Computed values

With r²SCAN, we obtain for an O atom (bonded to 3 In and 1 Zn; 2.43 Å from the defect) at an O vacancy holding one H (charge -1; as H on metal; the missing O was bonded to 3 In and 1 Zn; nearest metals In at 1.7 Å, In at 2.3 Å, In at 2.5 Å, In at 2.5 Å and Zn at 3.5 Å) in amorphous In-Zn oxide (In:Zn = 1:1) (remark: not checked against measurements; a learned potential made the glass; it may ionize in a larger cell; metals trap two of the electrons, and in HSE06 such forms are almost never as stable as charge +1; without the cell's charged background, about 0.2 eV higher per unit of positive charge; with the core hole its sign may differ) an O 1s binding energy shift in the initial-state approximation, relative to the O mean in the pristine film of 0.36 eV and an initial-state contribution to the O 1s binding energy shift, referenced to the same atom with no defect present of -0.13 eV. With r²SCAN, we obtain for an O atom (bonded to 1 In, 1 Ga and 1 Zn; 2.18 Å from the defect) at an O vacancy holding two H (charge +2; as one H on metal and a hydroxyl; the missing O was bonded to 1 In and 2 Ga; nearest metals Ga at 1.9 Å, Ga at 2.1 Å, In at 2.3 Å, Zn at 2.9 Å and Zn at 3.1 Å) in a-InGaZnO4 (remark: not checked against measurements; a learned potential made the glass; includes a lasting rearrangement of the glass; without the cell's charged background, about 0.2 eV higher per unit of positive charge; with the core hole its sign may differ) an O 1s binding energy shift in the initial-state approximation, relative to the O mean in the pristine film of 0.07 eV and an initial-state contribution to the O 1s binding energy shift, referenced to the same atom with no defect present of 0.80 eV.